Calculated properties

oxidative addition reaction MoI4 + H2O → MoH(OH)I4 in the gas phase by ωB97X-D3(BJ) -> O-H distance (broken bond, in the product) 3.21 Å, O-H Mayer bond order (broken bond, in the product) 0.00, Mo-O distance (new bond in the product) 1.85 Å, Mo-O Mayer bond order (new bond in the product) 1.15, Mo-H distance (new bond in the product) 1.63 Å, Mo-H Mayer bond order (new bond in the product) 0.79
reactant complex (RC) for GaF3 + CH3CH(CH3)OH → Ga(CH3CH(CH3)O)F2 + HF (protolysis, gas phase), spin singlet by PBE0-D3(BJ)//ωB97X-D3(BJ) (remark: not checked against measurements) -> enthalpy at 298 K relative to the separated reactants -129.8 kJ/mol